Computed values

According to HSE, W2Ba3O9 (space group No. 166) has a calculated smallest direct gap of 4.175 eV.
According to GGA-PBEsol, TiSiC2 (space group No. 186) (in the HfSiC2 lattice) (remark: doubtful) has a static dielectric constant of 20.8.